Computed values

- Bi2OClF3 (P-1, triclinic): r2SCAN+rVV10 magnetic moment per atom 0.00 μB/atom